{"compound": "[Y(HO2)3(H2O)3] species in an aqueous medium", "system": "roughly capped square antiprismatic, singlet, ligand bound by 3 O and 3 OH, protonated at coordinated O ×3; ligand, in any protonation state: peroxide", "method": "B3LYP-D4/C-PCM with no outer waters", "shortest bond length d(Y–O) between the Y centre and the ligand [angstrom]": 2.254, "longest bond length from Y to the ligand's O [Å]": 2.271, "shortest bond length from Y to the ligand's OH [Å]": 2.447, "longest bond length from Y to the ligand's OH [Å]": 2.477, "shortest Y–O(water) distance [angstrom]": 2.429, "d_max(Y–OH2) [angstrom]": 2.463}